CaMnCl4, ultrathin sheet / r2SCAN+rVV10 / maximum site-projected spin moment 4.587 μB
GdTe3 [Cmcm], sheet, 1 layer / HSE03 / maximum site-projected spin moment 7.098 μB
Ti2IrCo2NiAl2 [P-4m2] / r2SCAN / maximum site-projected spin moment 1.403 μB
LiRaFeF6 [P312], (11-20) surface, 8.0 Å film / PBEsol / maximum site-projected spin moment 4.016 μB
(11-20) BaV2F6 surface [P-31m], film thickness 11.0 Å / HISS (remark: not the ground state) / maximum site-projected spin moment 2.465 μB
Ba2OsInO6 [Fm-3m] / OFR2 (remark: not the ground state) / maximum site-projected spin moment 1.947 μB
CuV2O6 [P-1], (110) surface, 12.8 Å film / HSE06 / maximum site-projected spin moment 0.765 μB
(11-20) MoZnInF6 surface [P312], film thickness 5.5 Å / r2SCAN+rVV10 / maximum site-projected spin moment 1.825 μB
NiGaSi2O6 [R3] / HSE06 / maximum site-projected spin moment 1.601 μB
Ba2RuInO6 [Fm-3m] / r2SCAN (remark: not the ground state) / maximum site-projected spin moment 1.759 μB
MnSe2O5 [C2/c] / r2SCAN / maximum site-projected spin moment 4.387 μB
FeMoO4Cl [P4/nmm], ultrathin sheet, number of layers: 1 / optB88-vdW (remark: not the ground state) / maximum site-projected spin moment 3.829 μB
Mg3NiO4 [Cmmm] / AK13 / maximum site-projected spin moment 1.638 μB
MnPtSe4 [C2/m], sheet, 2 layers / r2SCAN+rVV10 (remark: not the ground state) / maximum site-projected spin moment 3.369 μB
(010) GdO2 surface [C2/m], film thickness 3.9 Å / LDA+U+SOC / maximum site-projected spin moment 6.813 μB / magnitude of the largest atomic orbital magnetic moment 0.014 μB
BaOsCoO6 [P312], neutral Os_{i} defect, 27 atoms per supercell / r2SCAN (remark: doubtful) / maximum site-projected spin moment 1.281 μB